Calculated properties

Within PBE, Pt (Fm-3m) is found to have a lattice constant a of 3.967 Å, a density of 20.75 g/cm³, a mean distance to the nearest neighbour of 2.805 Å and a mean distance from Pt to its 12 nearest neighbours of 2.805 Å. Measurements on it find a = 3.924 Å (cubic) and a density of 21450 kg/m³ (cubic, 293 K). Within PET-OMAD-S (machine-learned potential), SnSiC2 (P3m1) is found to have a volume of 13.1 Å³/atom. A (1 0 0) slab of ordered Sn0.5Si0.5O2 (Pmn2_1) (8.9 Å thick film) was studied in PBEsol, where its mean distance to the nearest neighbour equals 1.813 Å, its distance between the film's outermost nuclei equals 8.241 Å and its shortest distance between two atoms equals 1.643 Å. Within PET-OMat-S (machine-learned potential), a (10-10) slab of CsTaTe3 (P6_3/mmc) (13.8 Å thick film) is found to have a surface energy of 0.04 J/m2. Within GLLB-SC, gallium(II) chloride (GaCl2) (Pnna) is found to have a calculated smallest direct gap of 5.080 eV. Within LDA, a (10-10) slab of ordered CuGa0.5Al0.5O2 (P-3m1) (5.0 Å thick film) is found to have an ionization energy of 5.30 eV. Within SevenNet-0 (machine-learned potential), InAlN2 (Pm) is found to have a formation energy of -0.60 eV/atom. A (11-20) film of Ca2N (about 9 Å thick) was studied in r²SCAN, where its work function equals 2.25 eV. A (11-20) slab of InGa2Sb2As (P3m1) (4.3 Å thick film) was studied in PET-OMat-S (machine-learned potential), where its surface energy equals 0.30 J/m2. The (111) surface of L12 Ag3Au (Pm-3m) (4.8 Å film) was studied in EAM (force field), where its surface energy equals 0.93 J/m2. Within SevenNet-l3i5+D3(BJ) (machine-learned potential), O substituting for N in Ga3NP2 (P3m1) (1 in 4) is found to have a substitution energy of -2.27 eV. Within PBE, R8 Ge (R-3) (under +1% of biaxial strain in the (0001) plane) is found to have a lattice constant a of 10.12 Å and a lattice constant c of 5.932 Å. A (1 0 0) slab of BaAl2Te4 (I422) (16.9 Å thick film) was studied in rev-vdW-DF2, where its electron affinity equals 3.79 eV. A neutral selenium vacancy defect (Vac_Se) in a sheet of ordered AlTe0.5Se0.5 (36 atoms per supercell) was studied in PBEsol (remark: doubtful), where its electron affinity equals 4.30 eV. Within MACE-MPA-0+D3(BJ) (machine-learned potential), a neutral oxygen vacancy defect (Vac_O) (site 1 of 6) in MgZn5O6 (P3m1) (36 atoms per supercell, pure elements as reference) is found to have a formation energy of 4.31 eV. In3GaScAlN6 (Cm) was studied in HSE06, where its calculated band gap equals 2.08 eV. Within PBE, As substituting for Ge in V6OsGe (Pm-3) (1 in 4) is found to have a density of states within about 0.4 eV of the Fermi level of 0.919 states/eV per atom. CsRbH4P2O8 (Pm) was studied in PBEsol (remark: doubtful: it includes the strain energy of another functional's geometry), where its energy of mixing from RbH2PO4 and CsH2PO4 in the P21/m structure equals 1.964 meV/atom. Within r²SCAN+rVV10, a neutral aluminum vacancy defect (Vac_Al) (site 3 of 5) in ordered AlP0.8As0.2 (R3m) (70 atoms per supercell, pure elements as reference) (remark: doubtful: it includes the strain energy of another functional's geometry) is found to have a formation energy of 5.47 eV. ZrNb2CN2 (Immm) was studied in PBEsol, where its lowest optical phonon at the zone centre (negative if imaginary) equals 79.61 cm⁻¹. Within r²SCAN, a neutral F interstitial in rock-salt PbSe (Fm-3m) (32-atom cell) is found to have a largest shift of a host atom of 0.277 Å. Within PBEsol, manganese incorporated on the iridium sublattice (Mn_Ir) in IrCo3 (P-6m2) (25% Mn doping) is found to have a lattice constant a of 2.550 Å, a lattice constant c of 8.026 Å, a mean distance from the doped site to its 12 nearest neighbours of 2.549 Å and a change in volume per atom of -2.655 %. Within optB86b-vdW, a sheet of ordered W0.5Mo0.5Se2 (Pmma) (layer count 1) is found to have an electron affinity of 3.85 eV. Fe substituting for Mo in a sheet of MoSe2 (25% Fe) was studied in PBEsol, where its net spin moment of the cell equals 2 μB and its largest spin moment on one atom equals 1.869 μB. Within PW91, a (1 0 1) slab of CuAl2-type Zr2Ni (8.2 Å thick film) (remark: doubtful: it includes the strain energy of another functional's geometry) is found to have a surface energy of 1.92 J/m2. Within PBE, a (0001) slab of lutecium (Lu) (P6_3/mmc) (10.9 Å thick film) is found to have a mean distance to the nearest neighbour of 3.369 Å, a distance between the film's outermost nuclei of 8.152 Å and a shortest distance between two atoms of 3.369 Å. Within PW91, a (100) film of dimanganese arsenide (Mn2As) (~7 Å thick, outermost Mn replaced by Fe) is found to have a density of states within about 0.2 eV of the Fermi level of 0.808 states/eV per atom, a spin polarisation near the Fermi level of -14.34 % and a largest spin moment on one atom of 3.188 μB. Within PW91, titanium monoboride (TiB) (Pnma) is found to have a density of states within about 0.2 eV of the Fermi level of 0.503 states/eV per atom. Within PBE, the (11-20) surface of NbSiC2 (R3m) (4.8 Å film) is found to have a density of states within about 0.2 eV of the Fermi level of 0.272 states/eV per atom. Within rVV10, a sheet of boron nitride (BN) (P-6m2) (3L) is found to have a cleavage energy of 0.48 J/m2. Within r²SCAN+D3(BJ), elemental selenium (Se) (P3_121) is found to have a calculated widest gap near the Fermi level of 0.766 eV and a calculated gap between filled and empty levels of 0.766 eV. When it is measured, the band gap is 1.8 eV (0 K). ordered Ga0.6Al0.4As (Cm) was studied in PBE, where its lattice constant a equals 7.045 Å, its lattice constant b equals 20.35 Å and its lattice constant c equals 4.075 Å.